Simulation summary

With GFN1-xTB (tight binding), we obtain for Cu substituting for Ca in CaTi$_2$O$_4$ in #63 (1 in 6) a DOS within ~0.4 eV of E$_F$ of 0.879 states/eV per atom. Calculations on Sr$_3$NbTi$_2$O$_9$ in #65 with DFT (r2SCAN) yield a DOS within ~0.4 eV of E$_F$ of 0.189 states/eV per atom. With r²SCAN+SOC, we obtain for a neutral Ag-on-Sc antisite defect in Sc$_3$Ag$_4$Ge$_2$ in #157 (27-atom cell) a DOS within ~0.4 eV of E$_F$ of 0.470 states/eV per atom. With DFT (PBEsol), we obtain for TiIrRhGa in #119 a DOS within ~0.4 eV of E$_F$ of 0.298 states/eV per atom. With hybrid DFT (HSE06), we obtain for As substituting for Be in Be$_2$Hf in #191 (1 in 24) a DOS within ~0.4 eV of E$_F$ of 0.362 states/eV per atom. Calculations on a neutral Cu-on-Ru antisite in Ru2NiCu in P4/mmm (36-atom cell) with r²SCAN+SOC yield a DOS within ~0.4 eV of E$_F$ of 1.142 states/eV per atom. Calculations on K substituting for La in La$_2$ScPd$_4$Sb$_3$ in #21 (1 in 6) with DFT (PBEsol) yield a DOS within ~0.4 eV of E$_F$ of 0.538 states/eV per atom. With DFT (PBEsol), we obtain for Rh substituting for Nb in Cu$_3$Nb$_2$O$_8$ in #2 (1 in 4) (remark: not the ground state; doubtful: the moment doesn't fit the electron count, so bands are partly filled on this k-mesh) a DOS within ~0.4 eV of E$_F$ of 0.421 states/eV per atom, a spin polarization ratio near the Fermi energy of -6.49 %, a total spin magnetic moment of the cell of 1.804 μB and a highest spin magnetic moment among all atomic sites of 0.520 μB. Calculations on As substituting for Si (site 4 of 4) in Co5Ni3Si4 in Pm (1 in 8) with DFT (PBEsol) yield a DOS within ~0.4 eV of E$_F$ of 0.810 states/eV per atom. With DFT (r2SCAN), we obtain for Ag substituting for Rh in YRh4B4 in P42/nmc (12.5% Ag) a DOS within ~0.4 eV of E$_F$ of 0.366 states/eV per atom. With vdW-DF-cx, we obtain for Sc$_3$RuAl$_2$ in #123 a DOS within ~0.4 eV of E$_F$ of 0.405 states/eV per atom. Calculations on N substituting for O (next to 1 Nb and 2 V) in VNbO$_4$ in #119 (1 in 20) with EV93 yield a DOS within ~0.4 eV of E$_F$ of 0.347 states/eV per atom, a spin polarization ratio near the Fermi energy of 74.20 %, a total spin magnetic moment of the cell of 6.375 μB and a highest spin magnetic moment among all atomic sites of 1.768 μB. With DFT (PBEsol), we obtain for Pt substituting for Pd in Ca$_3$Pd$_4$Al$_4$ in #121 (1 in 12) a DOS within ~0.4 eV of E$_F$ of 0.479 states/eV per atom. Calculations on La substituting for Y in YRu2GeC in Cmcm (16.7% La) with hybrid DFT (HSE06) yield a DOS within ~0.4 eV of E$_F$ of 0.417 states/eV per atom. Calculations on Hf substituting for Y in YNiIn in P31m (1 in 9) with r²SCAN+SOC yield a DOS within ~0.4 eV of E$_F$ of 0.658 states/eV per atom. Calculations on a neutral Rh monovacancy in Fe$_4$Rh$_4$Ni$_5$ in #2 (26-atom cell) with MS-PBEl yield a DOS within ~0.4 eV of E$_F$ of 0.829 states/eV per atom, a spin polarization ratio near the Fermi energy of -25.26 %, a total spin magnetic moment of the cell of 35.6 μB and a highest spin magnetic moment among all atomic sites of 3.105 μB.